Calculated properties

An O atom (bonded to 1 In, 1 Ga and 2 Zn; 3.48 Å from the defect) at interstitial H (charge -1; as H on metal; nearest metals Zn at 1.7 Å, In at 2.0 Å, Zn at 2.1 Å, Ga at 2.7 Å and Ga at 3.4 Å) in a-InGaZnO4 (cooling rate 270 K/ps) was studied in HSE06 on r2SCAN geometries (remark: such values missed their lab check; a learned potential made the glass; usually not the lowest form at this charge), where its ¹⁷O quadrupole coupling C_Q (eQV_zz/h) equals -2.35 MHz.